First-principles data

- Be₈WGe₇As₁₆ [I4̄]: DFT-HSE06 calculated E_gap 0.88 eV
- Cu3ZrSe3 [R-3]: DFT-HSE06 calculated E_gap 0.29 eV
- ZnCu₂SiS₄ [Pmn2₁]: DD-r²SCANH with spin-orbit coupling calculated E_gap 2.88 eV; vs expt.: band gap 3.04 eV (orthorhombic, wurtzite-derived)
- ZnGeAsP [I212121]: r²SCAN+rVV10 calculated E_gap 1.18 eV
- Au₅V [Cmmm]: DFT-r2SCAN calculated E_gap 0.00 eV
- V16TeSe15 [Fmm2]: DFT-HSE06 calculated E_gap 2.33 eV
- Ga₇InBi₂₄O₄₈ [Cm]: r²SCANh calculated E_gap 3.66 eV
- In₃CuSb₂Te₂ [P4̄m2]: r²SCANh calculated E_gap 0.58 eV
- Zr₆C₂N [P4₂/mnm]: r²SCAN+rVV10 calculated E_gap 0.00 eV
- Ru₂Ge [Pnma]: DFT-HSE06 calculated E_gap 0.00 eV
- LiAsO₃ [R3c]: DFT-HSE06 calculated E_gap 3.53 eV
- NbAcO₄ [I4₁/a]: DFT-HSE06 calculated E_gap 6.05 eV
- Cr₈InSc₇Te₈O₄₈ [P1̄]: r²SCAN+U calculated E_gap 2.82 eV
- GaNaGeS₄ [P2₁/c]: DFT-HSE06 calculated E_gap 3.82 eV
- GaCd₂CuS₄ [I4̄2m]: DFT-HSE06 calculated E_gap 1.90 eV
- Ta₃YC₄ [Cmmm]: DFT-r2SCAN calculated E_gap 0.00 eV
- Ga₂Se₃ [P6₁]: DFT-HSE06 calculated E_gap 1.94 eV; vs expt.: Ga2Se3 (β, Cc): band gap 1.96 eV (300 K, indirect, electroabsorption)
- Ag2HgSiSeS3 [Cm]: G0W0 with spin-orbit coupling calculated E_gap 1.41 eV
- Ag₂SiS₃ [P2₁/c]: DFT-HSE06 calculated E_gap 2.52 eV
- Sn₂GaMg₆ [Immm]: DFT-r2SCAN calculated E_gap 0.00 eV
- BaPb3O4 [P-62c]: DFT-HSE06 calculated E_gap 2.92 eV
- Nb₈Pr₇CaO₃₂ [C2]: DFT-HSE06 (remark: 4f levels left out) calculated E_gap 0.07 eV
- CuBi₂KS₄ [Cmc2₁]: DFT-HSE06 calculated E_gap 1.42 eV
- TaYN₂ [Pnma]: DFT-HSE06 calculated E_gap 0.00 eV